Q: What does r2SCAN give for a neutral Ag-on-Cl antisite (5-fold site) in CsAgCl3 (I4/mmm) (40-atom cell)?
A: The mean outward shift of the defect site's first shell of neighbours is 0.017 Å and the largest shift of a host atom is 0.553 Å.

Task: estimate the HSE06 result for P replacing C in β-CdC2O4 (1-in-8 replacement) (remark: doubtful: two programs disagree under PBEsol).
Answer: substitution energy -0.16 eV

Q: What does MACE-MPA-0+D3(BJ) (machine-learned potential) give for Cu substituting for S (site 1 of 3) in ZrS3 (P21/m) (1 in 24)?
A: The substitution energy is 1.33 eV.

Task: estimate the HSE06 result for BaCaRu2O8 (P-1, #2).
Answer: lattice constant a 5.400 Å and lattice constant c 22.55 Å